Calculated properties

Pd5Te3 in R3 by r2SCAN+rVV10 -> volume 20.8 Å³/atom
SrZr2VN5 in Pnma by r2SCAN+rVV10 -> volume 12.2 Å³/atom
iridium sesquioxide in R-3c by DFT-r2SCAN -> volume 11.0 Å³/atom
YScO2(O2) in P-1 by DFT-r2SCAN -> volume 11.7 Å³/atom
Li2FeF4 in I41/amd by r2SCAN+U -> volume 10.0 Å³/atom
CuMg3SbF5 in P1 by r2SCAN+rVV10 -> volume 13.2 Å³/atom
Sc4MgMn in F-43m by DFT-r2SCAN -> volume 22.9 Å³/atom
Rh2Pd3Bi4 in Pmm2 by r2SCAN+rVV10 -> volume 20.4 Å³/atom
CaFeRuO4 in Pmmn by r2SCAN+U -> volume 12.2 Å³/atom
SrAg5Bi3 in Pnma by DFT-r2SCAN -> volume 25.1 Å³/atom
NbCo2As3 in R-3m by r2SCAN+rVV10 -> volume 15.1 Å³/atom
Sr2Mo2O5 in Cmmm by DFT-r2SCAN -> volume 13.9 Å³/atom
Mn2CoB2 in P4/mbm by DFT-r2SCAN -> volume 9.1 Å³/atom
Hf2ZrTaFe8 in P3m1 by DFT-r2SCAN -> volume 14.4 Å³/atom
YRuSn2 in Pbam, spin-unpolarized by DFT-r2SCAN -> volume 21.4 Å³/atom
Hf7Si in Pca21 by DFT-r2SCAN -> volume 21.0 Å³/atom